At the r2SCAN+rVV10 level, a Mo2RhNi(110) slab (Pmmm, orthorhombic) (film thickness 8.8 Å) shows a N(E) within ~0.2 eV of EF of 0.933 states/eV per atom.